{"compound": "Fm-3m SrO(100) on Pnna GeAsSe(001)", "method": "r²SCAN+rVV10 with HSE06 band edges", "VBO (SrO relative to GeAsSe) [eV]": 0.933, "CBO (SrO relative to GeAsSe) [eV]": 3.43}
{"compound": "Nb2CS MAX phase", "space_group": "P6_3/mmc", "method": "r2SCAN", "B0 [GPa]": 197}
{"compound": "YAlO3 (001) (Pnma)/Lu2Sn2O7 (110) (Fd-3m) interface, lattice match 2", "method": "r²SCAN+rVV10", "separation work [J/m^2]": 1.28, "d_min (film–substrate) [Å]": 2.01, "interfacial dipole energy [eV]": 0.295}
{"compound": "rhombohedral CdIn5Sn2O12", "space_group": "R3", "method": "r2SCAN", "ε_misfit for the best simple lattice match to SrTiO3(111) without symmetry breaking [%]": 0.1}
{"compound": "TiC (100) (Fm-3m)/NaBr (100) (Fm-3m)", "method": "r²SCAN+rVV10 with HSE06 band edges", "remark": "this method failed a lab check: a barrier's change between two metals on one substrate", "Ec − EF at the interface [eV]": 2.31, "EF − Ev at the interface [eV]": 3.03}
{"compound": "RhTe (10-10) (P6_3/mmc)/BAs (110) (F-43m)", "method": "r²SCAN+rVV10 with HSE06 band edges", "remark": "this method failed a lab check: a barrier's change between two metals on one substrate", "Ec − EF at the interface [eV]": 1.32, "EF − Ev at the interface [eV]": 0.435}
{"compound": "tetragonal CdTh6Te5", "space_group": "P4/mmm", "method": "r²SCAN+rVV10", "volumetric mass density [g cm⁻³]": 10.42, "E_compound − E_competing phases [meV per atom]": 50, "cohesive energy Ec [eV/atom]": 5.37, "density of states at the Fermi level [per eV per atom]": 0.61}
{"compound": "ZrSi2 (001) (Cmcm)/SnS (100) (Pnma) interface", "method": "r²SCAN+rVV10", "remark": "this method failed a lab check: work of separation", "separation work [J/m^2]": 0.778}